Calculated properties

Calculations on a C atom (bonded to H, 2 C and Ru; one of 4 alike) of intact adsorbed tricarbonyl(1,3-cyclohexadiene)ruthenium on HfO2(-111) (monoclinic, hydroxylated, 2.3 terminal OH nm⁻² + 2.3 bridging OH nm⁻²) (coverage 0.76 × 10¹⁴ cm⁻²) with HSE06 ΔSCF on r2SCAN+rVV10 geometries (remark: not checked against measurements) yield a core-level C 1s binding-energy shift (relative to C bonded to H, 2 C and Ru in gaseous Ru(chd)(CO)3, a mean over 4 such atoms) of -0.58 eV.